With HSE06 hybrid DFT, we obtain for the (100) surface of RaBe₂P₂ (I4/mmm, no. 139) (7.5 Å thick) a mean nearest-neighbour distance of 2.386 Å, an extent of the slab's atomic coordinates along the surface normal of 5.908 Å and a min. internuclear distance of 2.114 Å.

Calculations on the point defect Y_V in tetragonal scheelite BiVO₄ (I4₁/a, no. 88) (25% Y substitution) with HSE06 hybrid DFT yield a calculated energy of the lowest unoccupied state relative to the highest occupied state of 2.384 eV.

Calculations on the point defect Al_In⁰ in InAl₅P₂As₄ (P3m1, no. 156) (cell size N_atoms = 48) with r2SCAN meta-GGA yield an average outward breathing displacement of the defect's nearest neighbours of -0.134 Å and a maximum host-atom displacement Δr_max of 0.164 Å.

Calculations on the (110) surface of ScPtAgZn (F4̄3m, no. 216) (9.0 Å thick) with DFT-LDA yield a work function Φ of 4.0 eV.

With PET-OMat-S (machine-learned potential), we obtain for the point defect Co_Rh (next to 8 Al and 6 Rh) in Rh₄CuAl₃ (Pmmm, no. 47) (1 of 16 replaced) a substitution energy of 1.1 eV.

With r2SCAN meta-GGA, we obtain for the (110) surface of Ta₂Co₂AlSb (I4̄2d, no. 122) (10.2 Å thick) a surface formation energy of 2.5 J m-2.

With DFT-LDA, we obtain for the point defect Sn_In (5-fold site) in ordered BaMg₂In₁.₅Ga₀.₅ (C222, no. 21) (1 of 9 replaced) (remark: doubtful: it includes the strain energy of another functional's geometry) a substitution energy of -0.8 eV.

With PBEsol+DMFT, we obtain for FeNi₅Ga₂ (I4/mmm, no. 139) a maximum PM-phase persistent d-shell moment of 2.587 Bohr magnetons and a largest unscreened (instantaneous) d-shell local moment of 2.787 Bohr magnetons.

Calculations on Sc2Si3Ge3 (C2/m) with PET-OMat-S (machine-learned potential) yield a Debye temperature from elastic constants of 434.4 K.

With vdW-DF3-opt2, we obtain for the point defect In_Cd (site 1 of 3) in ordered Cd₀.₇₅Zn₀.₂₅Se₀.₅Te₀.₅ (Pmm2, no. 25) (1 of 12 replaced) a substitution energy of 0.7 eV.

With r2SCAN+SOC, we obtain for the point defect Mo_Al in AlB₂ (P6/mmm, no. 191) (1 of 24 replaced) (remark: doubtful) a density of states within about 0.4 eV of the Fermi energy of 0.126 states/eV per atom.

Calculations on InGeO₃ (P3̄1m, no. 162) with DFT (PBEsol) yield a volume per atom of 15 Å3/atom.